Simulation summary

Mg3In2Ge3 (Immm) was studied in r²SCAN, where its formation energy per atom equals 0.00 eV/atom.

MoPd$_{5}$Si$_{4}$ (P4/mmm) was studied in rev-vdW-DF2 (remark: doubtful: it includes the strain energy of another functional's geometry), where its formation energy per atom equals -0.19 eV/atom.

LaNiO$_{3}$ (Imma) was studied in r²SCAN, where its formation energy per atom equals -2.50 eV/atom.

K$_{2}$HgSiTe$_{4}$ (P4/nbm) (P-42m order with 100% unlike pairs) was studied in HSE, where its formation energy per atom equals -0.62 eV/atom.